Computed values

1. parallel bilayer of ZrSe2 on GaSe in AbbA AbC stacking, stacking notation starts at the bottom, capitals mark anions, common in-plane lattice imposed on the layers: HSE06-D3(BJ) on r²SCAN+rVV10 geometries (remark: not checked against measurements; sensitive to the layer spacing, which this method didn't relax) energy relative to AbbA BcA stacking 119.61 meV per unit cell